* m-HfO₂ (001) slab in vacuum (P21/c, 6 cation layers), with 1 H2O taken up on each face per 26 Å² cell: r2SCAN on r2SCAN+rVV10 geometries (remark: the same calculation in r2SCAN+rVV10 missed its lab check) surface energy (mean of both faces, relative to the crystal and free H2O at 0 K) 0.48 J/m², energy change from the bare film (per H2O taken up, negative if favorable) -2.125 eV
* gas-phase reaction TaCl3(NMe2)2 → TaCl2(NMe2)2 + Cl: a collision-limit estimate on PBE0-D3(BJ) (remark: not checked against measurements) log10 of an upper bound on the high-pressure rate constant in s⁻¹ (200 °C) -24.2, log10 of an upper bound on the high-pressure rate constant in s⁻¹ (300 °C) -17.1, log10 of an upper bound on the high-pressure rate constant in s⁻¹ (400 °C) -12.1
* amorphous InGaZnO_x (In/Ga/Zn molar ratio 2/1/1), Ga atom (bonded to 4 O; to 5 O without the defect; 3.41 Å from the defect) at interstitial H (charge +1; as a hydroxyl; nearest metals In at 2.7 Å, In at 2.7 Å, In at 2.8 Å, In at 3.2 Å and Ga at 3.4 Å): r2SCAN (remark: not checked against measurements; a learned potential made the glass; without the cell's charged background, about 0.2 eV higher per unit of positive charge; with the core hole its sign may differ) initial-state Ga 1s binding-energy shift (relative to its element's mean in the defect-free film) 0.18 eV, initial-state Ga 1s binding-energy shift (relative to the same atom without the defect) 0.18 eV
* glassy InGaZnO₄, O atom (bonded to 2 In and 1 Ga; 3.35 Å from the defect) at interstitial H (charge -1; as a hydroxyl; nearest metals Zn at 2.6 Å, Ga at 2.7 Å, In at 2.7 Å, Zn at 2.8 Å and Ga at 2.8 Å): r2SCAN (remark: not checked against measurements; a learned potential made the glass; metals trap two of the electrons, and in HSE06 such forms are almost never as stable as charge +1; without the cell's charged background, about 0.2 eV higher per unit of positive charge; with the core hole its sign may differ) initial-state O 1s binding-energy shift (relative to its element's mean in the defect-free film) -0.38 eV, initial-state O 1s binding-energy shift (relative to the same atom without the defect) -0.23 eV
* reaction Ru(tmm)(CO)3(g) + 1/4 chd(g) → Ru(s) + 2/3 C6H6(g) + CH3CCH(g) + 3/2 CO2(g), chd: 1,3-cyclohexadiene, tmm: trimethylenemethane: ωB97M-V with measured sublimation enthalpies (remark: this method missed its lab check) reaction enthalpy at 298 K -0.37 eV
* a free-standing (100) film of 6 cation layers cut from antipolar orthorhombic (Pbca) ZrO2, indexed on a 10.1 × 5.3 × 5.1 Å cell, with 1 × (O replaced by NH) on each face per 27 Å² cell: r2SCAN+rVV10 (remark: not checked against measurements) mean cation Bader charge in cation layer 1 (counted from the surface, mean of both faces) 2.57 e, mean cation Bader charge in cation layer 2 (counted from the surface, mean of both faces) 2.67 e, mean cation Bader charge in cation layer 3 (counted from the surface, mean of both faces) 2.68 e
* amorphous ternary oxide containing indium and zinc in a mole ratio of 1 to 3, O atom (bonded to 2 In and 2 Zn; 3.13 Å from the defect) at an O vacancy (charge 0; the missing O was bonded to 1 In and 3 Zn; nearest metals Zn at 1.7 Å, Zn at 1.9 Å, In at 2.2 Å, Zn at 2.4 Å and Zn at 3.1 Å): r2SCAN (remark: not checked against measurements; a learned potential made the glass; it may ionize in a larger cell; with the core hole its sign may differ) initial-state O 1s binding-energy shift (relative to its element's mean in the defect-free film) 0.21 eV, initial-state O 1s binding-energy shift (relative to the same atom without the defect) 0.13 eV
* SiCl₃OCH₃ adsorbed on the Si-terminated NbSi₂(101̄2) surface: detailed balance with unit sticking on rev-vdW-DF2 (remark: this method missed its lab check on binding energies) log10 of the desorption rate constant in s⁻¹ (200 °C) 12.2, log10 of the desorption rate constant in s⁻¹ (300 °C) 12.9, log10 of the desorption rate constant in s⁻¹ (400 °C) 13.4
* TiO₂:Al,H (rutile, 1 Al_Ti + 1 H_i in 8 f.u.), lowest arrangement found, (001) film at -2% biaxial strain, space group P1: r2SCAN+rVV10 (remark: not checked against measurements) share of O in the valence band edge 0.97, share of Ti in the conduction band edge 0.95, share of O in the conduction band edge 0.05
* diamond (carbon), Cr in an interstitial position, neutral, 1e20 defects/cm³, 300 K, relaxation-time approximation: PBEsol (partly with r2SCAN force constants) + T-matrix and Boltzmann transport (remark: the same calculation in r2SCAN missed its lab check; from a small supercell, whose images affect the defect strongly; rough, as a distortion around the defect is nearly unstable) phonon frequency (below which 50% of the heat is carried) 12 THz, phonon mean free path (below which 50% of the heat is carried) 57 nm
* single Ru adatom on Co-substituted Cu(111) (Co in 1/4 of the top layer): RPBE (remark: the same calculation in r2SCAN+rVV10 missed its lab check on metal adatoms; the added element's arrangement is assumed) adsorption energy from the free atom (negative if bound) -3.733 eV
* two-atom system of uncharged Ge and Xe in free space, lowest electronic state found, positive if the Xe end is positive: scalar-relativistic r2SCAN dipole moment (2.2 Å apart) 3.43 D, dipole moment (2.4 Å apart) 3.02 D, dipole moment (2.6 Å apart) 2.59 D, dipole moment (2.8 Å apart) 2.16 D, dipole moment (3 Å apart) 1.75 D
* reaction C2* → 2 C* on Si-terminated C49-TiSi2(021) (axes a < c < b): rev-vdW-DF2 C-C distance in the transition state (breaking bond) 1.94 Å, magnitude of the transition state's imaginary frequency (rigid slab) 336 cm-1, net Bader charge on the adsorbate in the transition state -3.62 e, zero-point correction to the forward barrier -0.06 eV
* Ga vacancy near the interface of Al2O3 on GaN(0001), 0.8 Å into the GaN from interface 1, the Ga face, (0001), of GaN against Al2O3, at a site bonded to 3 N + 1 O: TASK (remark: one site in one model; includes a wider rearrangement of the stack; not converged with the cell's size; the same calculation in HSE06 missed its lab check) transition level above valence band of GaN (-2/-3) 1.59 eV
* bare NiAl(110), surface Al atom (bonded to 6 Ni and 2 Al, and to N of the adsorbate; 0.4 Å above the adsorbate-free surface's top heavy atom; one of 2 alike) beside intact adsorbed Zr(NMe2)4, coverage 1.08 per nm²: r2SCAN ΔSCF on r2SCAN+rVV10 geometries (remark: its lab check passed, but had no case like this) core-level Al 2p3/2 binding-energy shift (relative to the substrate's own line) 0.19 eV, initial-state part of the Al 2p3/2 shift (relative to the substrate's own line) 0.24 eV, final-state (screening) part of the Al 2p3/2 shift (relative to the substrate's own line) -0.05 eV
* Si (silicon) [Fd3̄m], periodically ordered alloy containing 1 Ga_Si per 16 Si lattice sites, neutral Si15Ga cell of symmetry F-43m, in shear on (111) along [11-2], other stresses relaxed: r2SCAN strain energy (at 21% shear strain) 113.1 meV/atom, strain energy (at 24.5% shear strain) 148.7 meV/atom, strain energy (at 28% shear strain) 186.2 meV/atom, strain energy (at 31.5% shear strain) 225.1 meV/atom, strain energy (at 35% shear strain) 264.7 meV/atom, strain energy (at 38.5% shear strain) 304.2 meV/atom
* amorphous InGaZnO_x (In/Ga/Zn molar ratio 10/1/1), In atom (neighbours O at 2.13, 2.19, 2.20, 2.24 and 2.26 Å; H at 1.89 Å; nearest metal Ga at 3.23 Å; 1.89 Å from the defect) at an O vacancy holding two H (charge +2; as one H on metal and a hydroxyl; the missing O was bonded to 2 In, 1 Ga and 1 Zn; nearest metals In at 2.1 Å, Zn at 2.2 Å, In at 2.2 Å, Ga at 2.4 Å and Ga at 3.7 Å): LAK ΔSCF on r2SCAN geometries (remark: not checked against measurements; a learned potential made the glass; without the cell's charged background, about 0.2 eV higher per unit of positive charge) core-level In 3d binding-energy shift (relative to its element's mean in the defect-free film) 0.23 eV
* cubic indium phosphide [F4̄3m], P-on-In antisite defect, in its lowest form at each charge: HSE06 isotropic principal value of the elastic dipole (positive if it expands the crystal) (charge +2, Fermi level at the valence band top) -5.5 eV
* amorphous SiO2 with 4.1 OH per nm², reaction O-H* + WF6 → O-WF5* + HF at a full inhibitor layer of acetic acid (bound by AcOH + OH* → C2H3O2* + H2O; 3.4 per nm²), less one molecule per cell,, 1.45 nm² cell: ωB97M-V//r2SCAN+rVV10 (remark: not checked against measurements; one patch of a glass that a learned potential made; the slab has a lower form) transition-state energy (relative to the separated reactants) 0.51 eV, activation barrier (from the adsorbed state) 0.89 eV, shift of the transition-state energy by the inhibitor (inhibited less uninhibited surface, each at its best site) 0.41 eV, reaction energy (from the separated reactants to the adsorbed products) -0.47 eV, reaction energy (from the separated reactants to the separated products) -0.06 eV
* amorphous InGaZnO_x (In/Ga/Zn molar ratio 4/1/1), O atom (bonded to 2 In and 2 Ga; 3.07 Å from the defect) at interstitial H (charge +1; as a hydroxyl; nearest metals In at 2.5 Å, In at 2.6 Å, In at 2.8 Å, Ga at 3.1 Å and In at 3.1 Å): LAK on r2SCAN geometries (remark: such values missed their lab check; a learned potential made the glass) quadrupole coupling C_Q of ¹⁷O 3.49 MHz
* reaction InBr₃(C₂H₄)(g) → InBr₃(g) + C₂H₄(g): CCSD(T)//ωB97X-D3(BJ) (remark: not checked against measurements) bond dissociation energy at 0 K 0.50 eV
* gas-phase dissociative ionization e⁻ + TaCl4(NEtMe) → TaCl3(NEtMe) + Cl⁺ + 2 e⁻: B2GP-PLYP-D3(BJ)//ωB97X-D3(BJ) (remark: not checked against measurements) thermochemical threshold energy at 0 K 16.78 eV
* otherwise clean Si(001)-(2×1) with rebonded SB step edges, reaction CH3* + H* → CH4(g) (recombinative desorption) at the two atoms of the upper terrace's last dimer (Ge-CH3 and Ge-H), 4.73 nm² cell: r2SCAN+rVV10 (remark: this method missed its lab check on barriers; a higher saddle may lie on the way; a structure isn't fully relaxed; other bonds change too; the steps were kept buckled, though a level form with spins is lower in some methods; the surface rearranged as it relaxed) reverse barrier (from the adsorbed products) 1.45 eV
* a-Si₃N₄ slab terminated by NH₂ (4.3 nm⁻²) and NH (4.3 nm⁻²), reaction N-H* + MoO2Br2 → N-MoO2Br* + HBr, 1.16 nm² cell, gas at 10 Pa: transition-state theory on r2SCAN+rVV10 (remark: this method missed its lab check on sticking probabilities; its edge-sharing tetrahedra may be unusually reactive; one patch of a glass that a learned potential made; the adsorbed by-product has given its proton to another atom; the slab has a lower form; with estimated vibrations) log10 of the net rate per site in s⁻¹, ignoring competing reactions (150 °C) 0.9, log10 of the net rate per site in s⁻¹, ignoring competing reactions (250 °C) 3.1, log10 of the net rate per site in s⁻¹, ignoring competing reactions (350 °C) 3.0, log10 of the net rate per site in s⁻¹, ignoring competing reactions (450 °C) 2.8